Simulation summary

Within r2SCAN meta-GGA, orthorhombic PbZn2B2O6 (space group #56) is found to have a theoretical SOC-corrected minimum direct gap of 3.75 eV. Within r2SCAN+rVV10, rhombohedral LiK2SbBr6 (space group #148) is found to have a theoretical SOC-corrected minimum direct gap of 3.03 eV. Within r2SCAN+rVV10, KYbPS4 (space group Pnma) is found to have a theoretical SOC-corrected minimum direct gap of 0.08 eV. SrYAuTe3 (space group Pnma) was studied in r2SCAN+rVV10, where its theoretical SOC-corrected minimum direct gap equals 0.83 eV. Within r2SCAN+rVV10, monoclinic IrInBr6 (space group #5) is found to have a theoretical SOC-corrected minimum direct gap of 2.15 eV. Within r2SCAN meta-GGA, rhombohedral Al12Bi2Ba6O27 (space group #146) is found to have a theoretical SOC-corrected minimum direct gap of 3.39 eV. Within r2SCAN+rVV10, rhombohedral BiRbTeSe (space group #160) is found to have a theoretical SOC-corrected minimum direct gap of 0.97 eV. monoclinic K2SHI (space group #11) was studied in r2SCAN+rVV10, where its theoretical SOC-corrected minimum direct gap equals 4.03 eV.